| formula | symmetry | system | functional | result |
|---|---|---|---|---|
| trigonal MnCo3Ga2 | P-3m1 | at 1.5 GPa | MACE-MPA-0 (machine-learned potential) | average volume per atom 11.8 Å3/atom |
| tetragonal SrMg6Al2 | P4/mmm | +1.5% biaxial strain in the (001) plane, other dimensions held | DFT-PBEsol | energy relative to the unstrained structure 2.843 meV atom⁻¹; average in-plane stress (tensile positive) 1.244 GPa |
| tetragonal Ga5H9 | I4mm | - | rev-vdW-DF2 | optical absorption threshold at 10 per micron 2.750 eV; reflectivity at 589 nm 18.24 %; RI at 589 nm 2.491; Im(ñ) at 589 nm 0.001; RI at 193 nm 1.810; Im(ñ) at 193 nm 1.509 |
| monoclinic PdGeTe3 | C2/m | - | MVS | optical absorption threshold at 10 per micron 1.545 eV; reflectivity at 589 nm 45.47 %; RI at 589 nm 3.863; Im(ñ) at 589 nm 2.165; RI at 193 nm 1.773; Im(ñ) at 193 nm 1.851 |
| hexagonal TiW2 | P6_3/mmc | - | EAM (force field) | Hill shear modulus 72.39 GPa; polycrystalline Young's modulus (Hill) 190.8 GPa; elastic constant C11 284.3 GPa; elastic constant C12 119.5 GPa; elastic constant C13 123.3 GPa; elastic constant C33 270.0 GPa |
| trigonal GeSb4S7 | P-3m1 | - | DFT (LDA) | effective mass of electrons 0.21 m_0 |
| trigonal NbMoCo8Al2 | P3m1 | - | DFT (r2SCAN) | net spin moment 1.15 μB per atom |
| hexagonal In2CN2O2 | P6_3/mmc | - | MS2 | ΔHf -0.72 eV/atom |